Computed values

LAK on r2SCAN geometries gives a Ga atom (bonded to 4 O; 3.99 Å from the defect) at an O vacancy holding one H (charge -1; as H on metal; the missing O was bonded to 2 In and 1 Ga; nearest metals Ga at 1.6 Å, In at 1.9 Å, In at 2.3 Å, In at 3.2 Å and Zn at 3.3 Å) in amorphous In-Ga-Zn oxide (In:Ga:Zn = 1:2:1) (remark: such values missed their lab check; a learned potential made the glass; metals trap two of the electrons, and in HSE06 such forms are almost never as stable as charge +1; the sign means little, as η is near 1) a gallium-71 quadrupolar coupling C_Q of -15.4 MHz.

r2SCAN gives a Ga atom (bonded to 5 O; 3.47 Å from the defect) at an O vacancy (charge 0; the missing O was bonded to 1 In and 2 Ga; nearest metals Ga at 1.6 Å, Ga at 1.7 Å, In at 2.0 Å, Ga at 3.0 Å and Ga at 3.3 Å) in amorphous oxide with a metal composition of In:Ga:Zn = 1:4:1 (remark: such values missed their lab check; a learned potential made the glass) a gallium-71 quadrupolar coupling C_Q of -8.9 MHz and an asymmetry parameter of the nuclear quadrupole interaction of 0.54.